Calculated properties

| Compound | Symmetry | Case | Theory | Remark | IP [eV] |
|---|---|---|---|---|---|
| MgCd2S3 (3 1 0) surface | Cmc21, no. 36 | terminated by MgCd2S3 over MgCd2S3, from the bulk band edges | r2SCAN meta-GGA | - | 6.59 |
| ZnBeSe2 (0 1 0) surface | Pna21, no. 33 | terminated by Se over ZnBe, pattern: 1 of 2 that end so, from the bulk band edges | r2SCAN meta-GGA | - | 5.99 |
| C13H14Cl2N2Zn (0 0 1) surface | P21/m, no. 11 | terminated by Cl over 2 H, from the bulk band edges | r2SCAN+rVV10 | - | 7.28 |
| C4H3KN2O4 (0 0 1) surface | C2/c, no. 15 | terminated by O over K, from the bulk band edges | r2SCAN+rVV10 | - | 5.82 |
| Ag2Al2Se3S | C2 | (001) surface, ending in Se over Al, from the bulk band edges | r2SCAN meta-GGA | - | 6.12 |
| K2NaFeO3 (1 0 1) surface | Cmme, no. 67 | terminated by KFe over 2 O, from the bulk band edges | HSE06 hybrid DFT | - | 4.20 |
| Pr2TiO5 | Pnma | (210) surface, ending in 3 O over 2 O, from the bulk band edges | r2SCAN meta-GGA | 4f levels left out | 6.16 |
| Sr4PtZr3O12 (0 0 1) surface | P-1, no. 2 | terminated by 2 O over 2 Zr, from the bulk band edges | r2SCAN meta-GGA | - | 4.98 |